Calculated properties

1. Hf3Ti3C2N4 in P3m1, Nb substituting for Hf (site 2 of 3), 1 in 12: PBEsol density of states within about 0.4 eV of the Fermi level 0.310 states/eV per atom
2. HfTi4MoSi4 in #83: PBEsol density of states within about 0.4 eV of the Fermi level 0.509 states/eV per atom, energy of mixing from Hf5MoSi4 and Ti5MoSi4 in the P4/m structure 25.59 meV/atom
3. YCu2Ga2 in #139, V_Cu[0] defect, 25-atom host supercell: PBEsol density of states within about 0.4 eV of the Fermi level 0.532 states/eV per atom
4. TiAl2 in #12: r2SCAN+SOC density of states within about 0.4 eV of the Fermi level 0.439 states/eV per atom
5. Sr3MgN in R-3m, P substituting for N, 1 in 7: r2SCAN+D4 density of states within about 0.4 eV of the Fermi level 0.741 states/eV per atom
6. ThSiSe in #139, Se_Si[0] defect, 30-atom host supercell: r2SCAN (remark: doubtful) density of states within about 0.4 eV of the Fermi level 0.188 states/eV per atom
7. A15 V3Sb in #223, Ga_Sb defect, 1 out of 8: HSEsol density of states within about 0.4 eV of the Fermi level 0.504 states/eV per atom
8. Ga3B5N4As4 in Cm, neutral As-on-Ga antisite (next to 2 N), 32-atom cell: PBEsol density of states within about 0.4 eV of the Fermi level 0.116 states/eV per atom
9. In4Au3SnBi in #156: PBEsol density of states within about 0.4 eV of the Fermi level 0.363 states/eV per atom
10. Y2Zn2In in #127, C_i[0] defect, 30-atom host supercell: r2SCAN+SOC density of states within about 0.4 eV of the Fermi level 0.654 states/eV per atom
11. Mg5PtZn4 in #123, Al_Mg defect (next to 6 Mg and 8 Zn), 1 out of 20: PBEsol (remark: doubtful) density of states within about 0.4 eV of the Fermi level 0.297 states/eV per atom
12. Nb4O5 in #137, Sb_Nb defect, 1 out of 16: PBEsol density of states within about 0.4 eV of the Fermi level 0.335 states/eV per atom
13. 1T-titanium diselenide, Hf_Ti defect, 25% Hf substitution: HSE06+D3(BJ) density of states within about 0.4 eV of the Fermi level 0.128 states/eV per atom
14. Mo2Ga2C in #194: LDA density of states within about 0.4 eV of the Fermi level 0.429 states/eV per atom
15. Ni3Ga7 in #229, V_Ni[0] defect, 40-atom host supercell: PBEsol density of states within about 0.4 eV of the Fermi level 0.250 states/eV per atom
16. SnSi5 in #156, As_Si defect (site 5 of 10), 1 out of 30: BEEF-vdW density of states within about 0.4 eV of the Fermi level 0.155 states/eV per atom
17. MgCu2O3 in Pmmn, C substituting for O (5-fold site), 8.33% C: PBEsol density of states within about 0.4 eV of the Fermi level 0.308 states/eV per atom
18. Pd6CuZn2 in #69: HSE12s density of states within about 0.4 eV of the Fermi level 0.291 states/eV per atom
19. Ba2UCoS6 in Fm-3m, neutral Co vacancy, 40-atom cell: PBEsol+SOC density of states within about 0.4 eV of the Fermi level 0.700 states/eV per atom, net spin moment of the cell 0.760 μB, largest spin moment on one atom 0.529 μB, largest orbital moment on one atom, in size 0.582 μB
20. TaNbW4Mo2 in #115, Zr_W defect (site 1 of 3), 25% Zr substitution: HSE06 density of states within about 0.4 eV of the Fermi level 0.630 states/eV per atom
21. ScPtAu in #107, Au_Sc[0] defect, 27-atom host supercell: r2SCAN density of states within about 0.4 eV of the Fermi level 0.426 states/eV per atom
22. Ta2Mo5 in #166: LDA density of states within about 0.4 eV of the Fermi level 0.508 states/eV per atom
23. WRh7 in #225, B_i[0] defect, 32-atom host supercell: r2SCAN+rVV10 density of states within about 0.4 eV of the Fermi level 1.020 states/eV per atom
24. Ca3Cu4Si2 in #12, V_Ca[0] defect (13-fold site), 27-atom host supercell: HSE06 density of states within about 0.4 eV of the Fermi level 0.356 states/eV per atom
25. TaPd12Sn3 in #123: r2SCAN+SOC density of states within about 0.4 eV of the Fermi level 0.284 states/eV per atom
26. Mg2Ag3Cd3 in P-6m2, neutral Cd vacancy, 24-atom cell: PBEsol (remark: doubtful) density of states within about 0.4 eV of the Fermi level 0.287 states/eV per atom
27. ScZr2Rh4Zn in R-3m: r2SCAN+rVV10+SOC density of states within about 0.4 eV of the Fermi level 0.535 states/eV per atom
28. BaPtGa in #198: r2SCAN+rVV10+SOC density of states within about 0.4 eV of the Fermi level 0.574 states/eV per atom
29. Mg6ZnGa in #12, V_Mg[0] defect (next to 1 Ga, 10 Mg and 1 Zn), 32-atom host supercell: r2SCAN density of states within about 0.4 eV of the Fermi level 0.376 states/eV per atom
30. HfTaGe in #139, Pb_Ge defect, 1 out of 10: HSE06 density of states within about 0.4 eV of the Fermi level 0.347 states/eV per atom
31. MgScPt in Pnma: LAK density of states within about 0.4 eV of the Fermi level 0.559 states/eV per atom
32. Ti2NbIn in #123: r2SCAN+D3(BJ)-ATM+SOC density of states within about 0.4 eV of the Fermi level 1.005 states/eV per atom